Computed values

rev-vdW-DF2//r2SCAN+rVV10 run on aniline adsorbed on bare hexagonal La2O3(0001), coverage 0.83 per nm², intact finished: adsorption energy (negative if bound) = -0.95 eV
HSE06-D3//r2SCAN+rVV10 run on RuCp2 adsorbed on β-Si3N4(0001) with 6.0 OH and 6.0 NH per nm², associative (non-dissociative) adsorption at 0.67 nm⁻² (remark: not checked against measurements; the surface is metastable, as it has a lower form) finished: adsorption energy (negative if bound) = -0.67 eV
rev-vdW-DF2 run on adsorbed H atom on the bare (111) surface of platinum, 0.94/nm² coverage (remark: the same calculation in r2SCAN+rVV10 missed its lab check) finished: adsorption energy (negative if bound) = -2.89 eV, adsorption energy (against half a free H2 molecule) = -0.46 eV
ωB97M-V//r2SCAN+rVV10 run on GeH4 adsorbed on Si(110), with one H on each top Si atom, coverage 0.80 per nm², intact (remark: not checked against measurements) finished: adsorption energy (negative if bound) = -0.20 eV
r2SCAN+rVV10 run on C2H6/CoSi2(111) adsorption system, bare substrate with Si-Co-Si trilayer termination, associative (non-dissociative) adsorption at 0.91 nm⁻² (remark: not checked against measurements) finished: adsorption energy (negative if bound) = -0.20 eV
r2SCAN+rVV10//rev-vdW-DF2 run on cyclic CH2CH2CH2CH2CHCH adsorbed on the Si-terminated (10-11) surface of hexagonal MoSi2 (remark: the same calculation in rev-vdW-DF2 missed its lab check) finished: adsorption energy (negative if bound) = -1.63 eV, formation energy (against CH4(g) and H2(g)) = 4.29 eV
optB88-vdW run on N2O adsorbed on bare C54-TiSi2(001), coverage 0.64 per nm², intact (remark: not checked against measurements; the thin slab distorts; the surface is metastable, as it has a lower form; at best metastable, as a reacted form is lower in r2SCAN+rVV10) finished: adsorption energy (negative if bound) = -2.92 eV
rev-vdW-DF2//r2SCAN+rVV10 run on Nb(NMe2)5 adsorbed on hydroxylated α-Al2O3(0001), with 15.3 bridging OH per nm², associative (non-dissociative) adsorption at 0.73 nm⁻² (remark: not checked against measurements) finished: adsorption energy (negative if bound) = -0.75 eV
rev-vdW-DF2 run on Zr(NEtMe)4 adsorbed on bare Ir(111), coverage 0.63 per nm², intact (remark: the same calculation in r2SCAN+rVV10 missed its lab check) finished: adsorption energy (negative if bound) = -3.27 eV
optB88-vdW//rev-vdW-DF2 run on adsorbed MoO2Cl2 on Mo(110) with preadsorbed NH at 7.1 per nm², slab area 1.12 × 10⁻¹⁴ cm² per cell (remark: the same calculation in rev-vdW-DF2 missed its lab check on clean surfaces; the layer rearranges into a higher form than its reference, and a lower one may exist; an adsorbed state may be short-lived; it may split as it lands; the layer has a lower arrangement that the search missed; the search may have missed a lower arrangement of the layer) finished: adsorption energy (negative if bound) = -4.34 eV, change in adsorption energy from the clean surface (positive if weaker) = 0.61 eV
r2SCAN+rVV10 run on AlMe2(OiPr) adsorbed on Ru(0001), with a quarter layer of O in hcp hollows (2×2), associative (non-dissociative) adsorption at 0.99 nm⁻² (remark: not checked against measurements; counts from the monomer, though the vapour can be largely dimers) finished: adsorption energy (negative if bound) = -2.53 eV
r2SCAN+rVV10//rev-vdW-DF2 run on PH3 on the (0001) surface of cobalt (remark: the same calculation in rev-vdW-DF2 missed its lab check; some starts fell apart, so it may be short-lived) finished: adsorption energy (negative if bound) = -1.43 eV
HSE06-D3//r2SCAN+rVV10 run on CH4 adsorbed on α-cristobalite SiO2(101) with 4.9 Si-CH3 per nm², associative (non-dissociative) adsorption at 0.61 nm⁻² (remark: not checked against measurements) finished: adsorption energy (negative if bound) = -0.15 eV
rev-vdW-DF2//r2SCAN+rVV10 run on GaEt3 adsorbed on bare bixbyite In2O3(111), associative (non-dissociative) adsorption at 0.56 nm⁻² (remark: not checked against measurements) finished: adsorption energy (negative if bound) = -1.37 eV
rev-vdW-DF2//r2SCAN+rVV10 run on C2H2 adsorbed on Si0.5Ge0.5(100)-(2×1), with one H on each dimer atom, coverage 0.82 per nm², intact (remark: not checked against measurements; one random arrangement of the alloy; at best metastable, as a reacted form is lower in r2SCAN+rVV10) finished: adsorption energy (negative if bound) = -0.14 eV
r2SCAN+rVV10 run on AsH2(tBu) adsorbed on bare Cu(111), associative (non-dissociative) adsorption at 1.14 nm⁻² (remark: this method missed its lab check) finished: adsorption energy (negative if bound) = -1.24 eV
rev-vdW-DF2//r2SCAN+rVV10 run on HfCl4 on freestanding 1L-WSe2, associative (non-dissociative) adsorption at 0.66 nm⁻² (remark: not checked against measurements) finished: adsorption energy (negative if bound) = -0.41 eV
HSE06-D3//r2SCAN+rVV10 run on AlMe2Cl adsorbed on AlN(0001), with OH on three in four of the top Al atoms and H2O on the rest, associative (non-dissociative) adsorption at 1.00 nm⁻² (remark: not checked against measurements; the slab has an unscreened polarization field; counts from the monomer, though the vapour can be largely dimers; the surface is metastable, as it has a lower form) finished: adsorption energy (negative if bound) = -1.87 eV
RPBE//rev-vdW-DF2 run on Ta((CH3)3CN)(N(CH3)2)3 adsorbed on Al-terminated Al3Ta(110) precovered with 15.1 H per nm², 1.86 nm² cell (remark: the same calculation in rev-vdW-DF2 missed its lab check on clean surfaces) finished: adsorption energy (negative if bound) = 1.04 eV
r2SCAN+rVV10//rev-vdW-DF2 run on CH2CCH2 adsorbed on (10-11)-oriented ε-TaN terminated by nitrogen atoms (remark: the same calculation in rev-vdW-DF2 missed its lab check) finished: adsorption energy (negative if bound) = -3.84 eV, formation energy (against CH4(g) and H2(g)) = 1.36 eV
ωB97M-V//r2SCAN+rVV10 run on SiCl4 on bare tetragonal rutile GeO2(110), associative (non-dissociative) adsorption at 0.93 nm⁻² (remark: not checked against measurements; depends on the slab's thickness; at best metastable, as a reacted form is lower in r2SCAN+rVV10) finished: adsorption energy (negative if bound) = -0.81 eV
HSE06-D3//r2SCAN+rVV10 run on MoF6 on clean Cu2O(111), associative (non-dissociative) adsorption at 0.81 nm⁻² (remark: not checked against measurements; partly dissociated, with a bond stretched by over 18%; the gap nearly closes, so it's sensitive to the cell and method; distant slab atoms move, so it may depend on the cell's size; the surface is metastable, as it has a lower form) finished: adsorption energy (negative if bound) = -2.11 eV
r2SCAN+rVV10//rev-vdW-DF2 run on AlHCl2 on the (110) surface of tungsten (remark: the same calculation in rev-vdW-DF2 missed its lab check) finished: adsorption energy (negative if bound) = -3.38 eV, formation energy (against Al(s), HCl(g) and H2(g)) = -5.06 eV
rev-vdW-DF2 run on H2O adsorbed on Al/Sc-terminated Al3Sc(111) (remark: this method missed its lab check) finished: adsorption energy (negative if bound) = -0.75 eV